Computed values

Task: estimate the HSE06 result for Cu2Ga2TeS3 (space group C2, monoclinic).
Answer: formation energy -0.62 eV/atom

Q: What does r²SCAN give for Mg2InN (space group P63/mmc, hexagonal)?
A: The volume is 16.9 Å³/atom.

Task: estimate the r²SCAN result for the (100) surface plane of V6IrSi (space group F4132, cubic).
Answer: work function 4.20 eV

Task: estimate the r²SCAN result for the (100) surface plane of BaPd3Ag2 (space group Cmmm, orthorhombic).
Answer: surface energy 1.08 J/m2

Task: estimate the r²SCAN+U result for Ni2CoV3(PO4)6 (space group R3, rhombohedral) (remark: the magnetic order is undecided).
Answer: largest atomic moment 2.59 μB, magnetisation 0.11 T and lead of parallel spins over the best other order -4 meV per magnetic atom

Task: estimate the r²SCAN+D4 result for TaNbS4 (space group Pmmn, orthorhombic).
Answer: largest atomic moment 0.47 μB, magnetisation 0.00 T and lead of parallel spins over the best other order -29 meV per magnetic atom

Task: estimate the HSE06 result for Ba24Sn7O36(CO4) (space group I-4m2, tetragonal).
Answer: volume 18.2 Å³/atom

Task: estimate the r²SCAN result for Ag2MgSiS4 (space group Pmn21, orthorhombic).
Answer: volume 21.6 Å³/atom

Q: What does r²SCAN give for the (041) surface plane of Sr2InN (space group Cmcm, orthorhombic)?
A: The work function is 2.79 eV.

Q: What does LDA give for Zn3BeSe4 (space group I-42m, tetragonal)?
A: The net magnetic moment is 0.00 μB/atom.

Q: What does r²SCAN give for BaMgSiO4 (space group P63, hexagonal)?
A: The shear modulus is 36 GPa and the Young's modulus is 93 GPa.

Q: What does r²SCAN give for YGaN2 (space group Pna21, orthorhombic)?
A: The calculated least direct gap is 2.87 eV.

Q: What does r²SCAN give for MgGa2SiN4 (space group Pmn21, orthorhombic) (elements: metals)?
A: The energy of the cheapest swap of two unlike atoms is 0.56 eV.

Q: What does r²SCAN+rVV10 give for Ag2ZnSnTeSe3 (space group Cm, monoclinic)?
A: The density is 5.83 g/cm³, the energy above competing phases is 62 meV/atom and the cohesive energy is 3.10 eV/atom.

Task: estimate the r²SCAN+rVV10 result for Bi2InS4I (space group C2/m, monoclinic).
Answer: density 6.18 g/cm³, energy above competing phases 13 meV/atom and cohesive energy 3.25 eV/atom

Task: estimate the r²SCAN+rVV10 result for half-Heusler YNiBi (space group F-43m, cubic).
Answer: formation energy -0.77 eV/atom

Q: What does r²SCAN give for Sc4As3S (space group R-3m, rhombohedral)?
A: The calculated band gap is 0.00 eV.

Q: What does r²SCAN+DMFT at 600 K with a fixed double counting give for Fe2Co3Ge (space group P-3m1) (double counting: fixed, kelvin: 600)?
A: The magnetic ions' share of the states at the poorer edge of the gap by DMFT, taken as 0 if there is no gap or a wide band sets it is 0.00 %.

Task: estimate the derived from a search for surface states (r²SCAN) result for 3C-SiC (space group F-43m, cubic).
Answer: share of the crystal's semilocal gap that the face keeps 36 %

Task: estimate the a search for surface states (r²SCAN) result for Mg3MoO6 (space group R-3, rhombohedral) (face: (0 1 2)).
Answer: calculated part of the gap that surface states fill 0.05 eV, calculated reach of filled surface states into the gap 0.05 eV and calculated reach of empty surface states into the gap 0.00 eV

Q: What does HSE06 give for CuGaSnS4 (space group I-4, tetragonal)?
A: The calculated band gap is 2.09 eV.

Task: estimate the r²SCAN result for ThTaN3 (space group Pnma, orthorhombic).
Answer: electronic permittivity by r2SCAN 11.74

Task: estimate the HSE06+D3 result for Ga4GeSb2Se (space group I-42m, tetragonal).
Answer: volume 25.4 Å³/atom

Q: What does r²SCAN give for a neutral vacancy on the zinc sublattice in Y3Pt2Zn3 (space group Cmcm, orthorhombic) (Zn-rich)?
A: The formation energy is 1.26 eV.